Formula	System	Theory	Adsorption-induced deformation energy of the surface [eV]	Adsorbate strain energy (distortion/interaction analysis) [eV]	Interaction energy of the deformed adsorbate and surface [eV]	Nonlocal dispersion contribution to the adsorption energy [eV]
pyridine adsorbed on α-cristobalite SiO2(101) with 4.9 F per nm²	coverage 0.61 per nm², intact	r2SCAN+rVV10	1.13	0.02	-1.77	-0.28